| formula | symmetry | case | functional | remark | result |
|---|---|---|---|---|---|
| Cu2Bi2HfO4SeS | Cmcm | - | r²SCAN | doubtful | hole eff. mass (directional harmonic avg.) 0.782 m_e |
| wurtzite-stannite MnCu$_{2}$GeSe$_{4}$ | - | - | MACE-MPA-0 (machine-learned potential) | - | bulk modulus B 54 GPa |
| tetragonal NiZnN | P4/mmm | - | DFT-LDA | doubtful: it includes the strain energy of another functional's geometry | formation energy per atom 0.06 eV atom⁻¹ |
| monoclinic InYBi$_{2}$O$_{6}$ | Pc | -1.2% (001) biaxial strain | HSE | - | computed direct band gap 4.341 eV |
| tetragonal Al$_{3}$Co$_{2}$Cu | I4/mmm | shear strain of +6.75% between the [100] and [001] directions | rev-vdW-DF2 | - | computed band-gap energy 0.00 eV |
| rhombohedral BiLi$_{7}$O$_{6}$ | R3 | with the lattice vectors of Li$_{7}$NbO$_{6}$ | PBE0 | - | computed band-gap energy 4.91 eV |
| tetragonal MgSr$_{4}$Se$_{5}$ | I4/mmm | - | HSE | - | computed band-gap energy 2.88 eV |
| monoclinic TaAs$_{2}$ | C2/m | - | MS-B86bl | - | formation energy per atom -0.51 eV atom⁻¹ |
| monoclinic Ge$_{2}$H$_{4}$O$_{2}$SSe | Pc | P = 4 GPa | r²SCAN+D3(BJ) | - | electron effective mass m* 0.65 m_e |
| cubic ordered ScAs$_{0.5}$Sb$_{0.5}$ | Fd$\bar{3}$m | - | HSE12s | - | computed band-gap energy 0.00 eV |
| monoclinic Si$_{2}$CO$_{6}$ | C2 | - | PET-OMat-S (machine-learned potential) | - | mean atomic volume 10.7 Å3/atom |
| monoclinic CdLiKS$_{2}$ | C2/m | - | r²SCAN | - | electron effective mass m* 0.30 m_e |